Calculated properties

| formula | system | method | remark | result |
|---|---|---|---|---|
| reaction Rh(CH3CH(CH2)CH3)Cl2* → Rh(CH3C(CH2)CH3)Cl2* + H* on Al/Rh-terminated RhAl(110) | - | r2SCAN+rVV10//rev-vdW-DF2 | the same calculation in rev-vdW-DF2 missed its lab check; the saddle is mainly another motion than the bond's breaking; further bonds break past the saddle | barrier height from the adsorbed reactant to the transition state 0.25 eV |
| rutile germanium(IV) oxide | N dopant on an O site (N_O), charge 0, spin 1/2, about C2v symmetry, nucleus: Ge with 5 O at 1.86 to 1.92 Å and 1 N at 1.91 Å, 1.91 Å from the atom with the most spin, mean of 2 alike | HSE06 hybrid DFT | the isotropic part lacks core polarization | isotropic ⁷³Ge hyperfine constant 19.3 MHz; b(⁷³Ge) (hyperfine tensor with A∥ = a + 2b) 0.49 MHz |